Calculated properties

tetragonal BiCu$_{2}$YO$_{2}$Se$_{2}$ in #99, lanthanum incorporated on the yttrium sublattice (La$_{Y}$), 1 out of 4; r2SCAN; lattice parameter a 3.917 Å; unit-cell parameter c 8.892 Å; avg. dopant–NN distance (4 neighbors) 2.418 Å; ΔV$_{atom}$/V$_{atom}$ 1.513 %
tetragonal TiRb$_{2}$Cl$_{4}$Br$_{2}$ in #139; HSE06; lattice parameter a 7.317 Å; unit-cell parameter c 10.42 Å; D$_{calc}$ 3.099 g/cc; avg. NN distance r$_{NN}$ 2.670 Å; closest atom–atom distance 2.332 Å
triclinic Al$_{3}$Ga$_{4}$P$_{2}$As$_{5}$ in #1, germanium incorporated on the phosphorus sublattice (Ge$_{P}$) (next to 2 Al and 2 Ga), 1 out of 4; r2SCAN; lattice parameter a 3.972 Å; b-axis length 6.891 Å; unit-cell parameter c 12.00 Å; avg. dopant–NN distance (4 neighbors) 2.435 Å; ΔV$_{atom}$/V$_{atom}$ 1.095 %
tetragonal Pd$_{6}$CoFe in #123, nickel incorporated on the cobalt sublattice (Ni$_{Co}$), 1 out of 4; r2SCAN; lattice parameter a 3.853 Å; unit-cell parameter c 7.722 Å; avg. dopant–NN distance (12 neighbors) 2.730 Å; ΔV$_{atom}$/V$_{atom}$ -0.258 %
tetragonal GaFe$_{6}$Si in #123, osmium incorporated on the iron sublattice (Os$_{Fe}$) (site 2 of 3), Os doping level: 16.7%; PBEsol; lattice parameter a 3.901 Å; unit-cell parameter c 5.991 Å; avg. dopant–NN distance (8 neighbors) 2.516 Å; ΔV$_{atom}$/V$_{atom}$ 3.932 %
orthorhombic CdCu$_{2}$GeSe$_{2}$Te$_{2}$ in #42, bromine incorporated on the tellurium sublattice (Br$_{Te}$), 1 out of 8; r2SCAN; lattice parameter a 8.308 Å; b-axis length 8.414 Å; unit-cell parameter c 11.82 Å; avg. dopant–NN distance (4 neighbors) 2.730 Å; ΔV$_{atom}$/V$_{atom}$ 0.004 %
half-Heusler IrZrAs; r2SCAN; lattice parameter a 6.124 Å
monoclinic Nb$_{3}$B$_{4}$ in #12, zirconium incorporated on the niobium sublattice (Zr$_{Nb}$) (7-fold site), 1 out of 15; r2SCAN; lattice parameter a 4.573 Å; b-axis length 14.15 Å; unit-cell parameter c 3.148 Å; avg. dopant–NN distance (7 neighbors) 2.454 Å; ΔV$_{atom}$/V$_{atom}$ 0.938 %
hexagonal Pt$_{3}$Fe in #194; r2SCAN; lattice parameter a 5.524 Å; unit-cell parameter c 4.458 Å; D$_{calc}$ 18.07 g/cc; avg. NN distance r$_{NN}$ 2.733 Å; closest atom–atom distance 2.733 Å; vs measured: Pt3Fe (isoferroplatinum, Pm-3m): density = 18.42 g/cm³ (calculated from X-ray cell)
orthorhombic GaNiLa$_{2}$Si$_{2}$ in #44; r2SCAN; lattice parameter a 4.189 Å; b-axis length 4.268 Å; unit-cell parameter c 14.45 Å; D$_{calc}$ 5.943 g/cc; avg. NN distance r$_{NN}$ 2.615 Å; closest atom–atom distance 2.306 Å
cubic MnWTa$_{2}$ in #225; PBEsol; lattice parameter a 6.256 Å; D$_{calc}$ 16.30 g/cc; avg. NN distance r$_{NN}$ 2.709 Å; closest atom–atom distance 2.709 Å
cubic Co$_{4}$HfSc in #216; r2SCAN; lattice parameter a 6.783 Å